Simulation summary

Formula	System	Functional	Remark	Result
amorphous SiO<sub>2</sub> surface bearing 4.1 OH groups per nm²	reaction O-H* + O-Ta(NMe2)4* → (O)2Ta(NMe2)3* + HNMe2 (later ligand exchange; following O-H* + Ta(NMe2)5 → O-Ta(NMe2)4* + HNMe2; the grafted Ta is bonded to one O of the surface), 1.45 nm² supercell	r²SCAN+rVV10	this method missed its lab check on barriers; one patch of a glass that a learned potential made; the saddle may be that of another motion	activation energy E<sub>a</sub> 0.30 eV; ΔE‡_rev (adsorbed products) 1.05 eV; ΔE‡_overall, largest rise from any state to a subsequent one, desorption step included 0.89 eV
8-formula-unit CaTiO<sub>3</sub> perovskite supercell with 1 La substituted for Ca and 1 N for O	lowest-energy config. found, stress = 0, SG P1, pseudocubic a ≤ b ≤ c	DFT (LDA)	the same calculation in r2SCAN+rVV10 missed its lab check; the perovskite cell's tilts and polarity may come from its cation order; functionals disagree on how polar it is; the cell is polar, so this may be a frozen ferroelectric's response	proportion of the ionic dielectric response along a arising from the soft phonon 0.26
pristine (111) facet of Pt	ordered monolayer of the sulfonic acid C4H10O3S (R-SO3H → RSO3* + ½ H2, R = butyl)	rev-vdW-DF2	this kind of calculation missed its lab check; at one density or more, includes a rearrangement of the surface	grafting density σ with minimum energy per molecule (σ = 3.75, 4.28 or 5) 4.28 molecules/nm²
amorphous InZnO_x (In/Zn = 1/3)	O atom (of those within 4 Å) whose 1s level changes most at interstitial H (charge -1)	HSE06 on r²SCAN geometries	such values missed their lab check; a learned potential made the glass; some sites may ionize in a larger cell; some sites aren't minima in HSE06; some sites include a lasting rearrangement of the glass; most sites probably have a lower form	site-averaged ¹⁷O quadrupolar coupling magnitude abs(C_Q) over 5 sites bonded to 4 Zn 2.94 MHz